HISS run on Ti5Si4 (space group P41212) finished: average DOS within approximately ±0.4 eV of the Fermi level = 0.408 states/eV per atom
OFR2 run on Zn8Ti15HfN8 (space group P3m1) finished: average DOS within approximately ±0.4 eV of the Fermi level = 0.517 states/eV per atom